| compound | symmetry | method | electronic permittivity, as AMSET was given it |
|---|---|---|---|
| Cd1 Sb2 | Pna2₁, No. 33 | perturbation theory (r2SCAN) | 12.1 |